Calculations on In on Ti's site in BaSr3Ti4O12 (I4mm) with r2SCAN, against HSE06's band edges yield an acceptor ionisation energy (EA − EV) of 0.20 eV, a distance of the deepest charge transition level from the closer band edge of 0.20 eV, a defect luminescence band maximum of 2.30 eV and a classical capture barrier height in the configuration coordinate diagram of 1.56 eV.
Calculations on Ca on Y's site in Y6MoO12 (R-3) with r2SCAN, against HSE06's band edges yield an acceptor ionisation energy (EA − EV) of 1.06 eV and a distance of the deepest charge transition level from the closer band edge of 1.06 eV.
With r2SCAN, against HSE06's band edges, we obtain for Mn on Si's site in SrSiO3 (Pm-3m) an acceptor ionisation energy (EA − EV) of 2.29 eV and a distance of the deepest charge transition level from the closer band edge of 2.29 eV.
With r2SCAN, against HSE06's band edges, we obtain for In on Si's site in MgZnSi2As4 (I-4) an acceptor ionisation energy (EA − EV) of 0.03 eV and a distance of the deepest charge transition level from the closer band edge of 0.03 eV.